Task: estimate the rev-vdW-DF2 result for benzene adsorbed on bare Ir(111) (coverage 0.98 × 10¹⁴ cm⁻², molecular state).
Answer: shortest bond from adsorbate C to surface Ir 2.18 Å